Computed values

Crystal	Space group	System	Functional	Remark	Result
Y2Pd4Sn	R-3m	(10-11) surface, 11.6 Å film	TM	-	calculated band gap 0.0 eV
Zr2InN MAX phase	-	nitrogen-site selenium (SeN), 1 in 8	HSE06	-	density of states within about 0.4 eV of the Fermi level 0.340 states/eV per atom
barium titanium oxide	C2221, orthorhombic	oxygen-site selenium (SeO) (site 3 of 5), 1 in 18	LDA	doubtful: it includes the strain energy of another functional's geometry	substitution energy 5.4 eV
SnFBr	P21/m, monoclinic	-	HSE06	-	calculated widest gap near the Fermi level 3.337 eV; calculated gap between filled and empty levels 3.337 eV
K3Cl2I	P-3m1, trigonal	-	HLE16	-	hole mass (harmonic mean over directions) 2.248 m_e
distrontium copper trioxide	Immm, orthorhombic	copper-site gallium (GaCu), 1 in 5	PBEsol	-	substitution energy -1.1 eV
MgYCu	Pbcm, orthorhombic	magnesium-site indium (InMg), 1 in 8	AM05	doubtful: it includes the strain energy of another functional's geometry	substitution energy -0.8 eV
Rh6SnSb	Fm-3m, cubic	tin-site arsenic (AsSn), 1 in 4	HSE06	-	density of states within about 0.4 eV of the Fermi level 0.449 states/eV per atom
HfPdNiAl	P63mc, hexagonal	neutral palladium on the hafnium site (PdHf), 32-atom cell	r2SCAN	-	mean outward shift of the defect site's first shell of neighbours -0.027 Å; largest shift of a host atom 0.133 Å
Ge2Si(100) surface	Cmc21, orthorhombic	11.8 Å film, hydrogen-capped	PBEsol	-	surface energy relative to the bulk and H2 molecules 0.281 J/m²
Ti2CrZn	P4/mmm, tetragonal	-	r²SCAN+SOC	-	density of states within about 0.4 eV of the Fermi level 0.973 states/eV per atom
Zr4CoPd	P4/mcc, tetragonal	-	PET-OMat-S (machine-learned potential)	-	elastic constant C44 22.02 GPa; Poisson's ratio (Hill average) 0.429; longitudinal speed of sound in a polycrystal 4.263 km/s; transverse speed of sound in a polycrystal 1.503 km/s; elastic Debye temperature 189.3 K
AuCu5Sn3Bi3	P3m1, trigonal	neutral gold on the tin site (AuSn) (site 2 of 3), 36-atom cell	r2SCAN	-	mean outward shift of the defect site's first shell of neighbours -0.012 Å; largest shift of a host atom 0.086 Å
Hf2PtAu	-	slab model of the (001) surface, about 13 Å thick (on the ordered crystal's own axes), with Zr for the outermost Hf	r2SCAN	-	work function 2.9 eV
LaAuSi	P63/mmc, hexagonal	neutral missing silicon atom (VSi), 24-atom cell, from the pure elements	PBEsol	-	defect formation energy 2.1 eV
InAl4As3Sb2(010) surface	Imm2, orthorhombic	8.4 Å film	PBEsol	-	ionization energy 4.9 eV
Pt4Cu3Al3	P3m1, trigonal	-	HISS	-	density of states within about 0.4 eV of the Fermi level 0.245 states/eV per atom
ordered BaSe0.5Te0.5(11-20) surface	R-3m, rhombohedral	19.0 Å film	vdW-DF3-opt2	doubtful: it includes the strain energy of another functional's geometry	surface energy 0.7 J/m2
SrPt3Ga2	P6/mmm, hexagonal	neutral hydrogen interstitial (H_i), 36-atom cell, from the pure elements	MACE-MPA-0 (machine-learned potential)	-	defect formation energy 0.2 eV
magnesium boronitride	P4/mmm, tetragonal	neutral boron self-interstitial (B_i), 56-atom cell	r2SCAN	-	calculated widest gap near the Fermi level 0.667 eV; calculated gap between filled and empty levels 0.586 eV
VCoNi3Si7	Amm2, orthorhombic	-	r2SCAN	-	lattice constant a 3.770 Å; lattice constant b 7.623 Å; lattice constant c 10.79 Å
alpha-cadmium diphosphide	-	cadmium-site aluminum (AlCd), 1 in 8	BEEF-vdW	doubtful: it includes the strain energy of another functional's geometry	substitution energy 0.4 eV
Ga2AlAsTeS2	Cm, monoclinic	-	PBEsol	-	shear modulus (Hill average) 24.16 GPa; Young's modulus (Hill average) 61.26 GPa; highest zone-centre vibration of the computed cell 376.4 cm⁻¹; energy of mixing from Ga2AlAsTe3 and Ga2AlAsS3 in the Cm structure 34.60 meV/atom; Poisson's ratio (Hill average) 0.268; longitudinal speed of sound in a polycrystal 4.202 km/s
CaIrB(100) surface	C2/m, monoclinic	10.5 Å film	r²SCAN+SOC	-	density of states within about 0.2 eV of the Fermi level 0.335 states/eV per atom
Fe15Pd	Pm-3m, cubic	neutral palladium on the iron site (PdFe) (site 4 of 4), 32-atom cell, Fe-rich	LDA	-	defect formation energy -0.3 eV
V3SiC	Cmcm, orthorhombic	-	vdW-DF2	doubtful: it includes the strain energy of another functional's geometry	energy of formation -0.4 eV/atom
ZnCdHgO3	C2/m, monoclinic	-	r2SCAN	-	elastic Debye temperature 247.6 K
Cs3RbC4O4	Amm2, orthorhombic	-	vdW-DF-C09	-	mean electron mass 0.56 m_e
MnPd6Ni	P4/mmm, tetragonal	palladium-site lithium (LiPd) (next to 2 Mn, 2 Ni and 8 Pd), 1 in 24	r2SCAN	doubtful: the cells may be in different spin or electronic states, so their differences needn't come from the stated change	change in volume per atom -0.307 %
WPt2	-	slab model of the (010) surface, about 8 Å thick, with Pd for the outermost Pt	HSE06	-	calculated band gap 0.0 eV
Ba2Cu2Cr2TeS5	Pm, monoclinic	-	r2SCAN	-	mean distance from Te to its 3 nearest neighbours 2.687 Å; mean distance from S to its 3 nearest neighbours 2.435 Å
Mn5Si3-type pentatitanium trisilicide	-	titanium-site tungsten (WTi) (8-fold site), 1 in 20	LAK	doubtful: it includes the strain energy of another functional's geometry	substitution energy 0.6 eV